We ran r2SCAN+U on Ni3Fe4(PO4)6 (P-1, No. 2) and found that its mean Bader basin volume (Ni) is 9.8 Å³, its mean Bader basin volume (Fe) is 7.7 Å³, its mean Bader basin volume (P) is 2.7 Å³ and its mean Bader basin volume (O) is 13.5 Å³.
When Sc5RuAu4 (P4/mmm, No. 123) is calculated with r2SCAN, the states at Fermi level with spin-orbit coupling is 0.54 per eV per atom.
When K3Na3ScCl8 (R-3m, No. 166) is calculated with r2SCAN+rVV10, the hole mass (in the ab plane) is 23 m_e.
We ran r2SCAN on Sr2Cu4AuGe3 (P-4m2) and found that its plasma frequency is 4.57 eV, its rms Fermi velocity is 6.31 ×10⁵ m/s, its resistivity times mean free path is 15.7 ×10⁻¹⁶ Ω m², its lowest plasma frequency is 2.53 eV, its highest plasma frequency is 5.31 eV and its resistivity times mean free path along best axis is 12.0 ×10⁻¹⁶ Ω m².
We ran r2SCAN+rVV10 on Cs2Ac2PaSe6 (C2/m, No. 12) and found that its energy of formation is -1.96 eV/atom.
We ran r2SCAN on SrAg2GeF8 (P2/m, No. 10) and found that its field gradient Vzz (Ag) is 11.0 ×10²¹ V/m², its field gradient's asymmetry (Ag) is 0.02, its field gradient Vzz (Sr) is -7.90 ×10²¹ V/m², its field gradient's asymmetry (Sr) is 0.85, its quadrupole coupling size (Sr) is 58.3 MHz and its highest NQR line (Sr) is 9.12 MHz.
When Ba2MgAg (Cmcm, No. 63) is calculated with r2SCAN, the mean Bader basin volume (Ba) is 35.2 Å³, the mean Bader basin volume (Mg) is 29.3 Å³ and the mean Bader basin volume (Ag) is 47.5 Å³.
When K2MgPa2Se6 (C2/m) is calculated with r2SCAN+rVV10 shifted to the HSE06 gap, the refractive index at 589 nm (perpendicular to the ab plane) is 2.15, the refractive index at 589 nm (along b) is 2.40 and the refractive index at 589 nm (along a) is 2.42.
When La2Pt6AlB (I4mm) is calculated with r2SCAN, the reflectance (450 nm) is 52 %, the reflectance (550 nm) is 54 %, the reflectance (633 nm) is 60 % and the reflectance (650 nm) is 62 %.
When TlBa2CuHgO5 (I4mm) is calculated with HSE06, the theoretical band gap is 0.61 eV.
When Bi2OSe2 (Ibam, No. 72) is calculated with r2SCAN shifted to the HSE06 gap + spin-orbit coupling, the theoretical onset above band gap is 0.10 eV, the onset of direct absorption at 10 per μm is 1.63 eV, the direct absorption at 589 nm is 37 per μm and the efficiency of an ideal solar cell 0.5 μm thick by direct absorption is 29.8 %.
We ran r2SCAN+rVV10 on RbBr6Cl (P1, No. 1) and found that its energy above hull is 59 meV/atom, its cohesive energy is 1.91 eV/atom and its density is 3.47 g/cm³.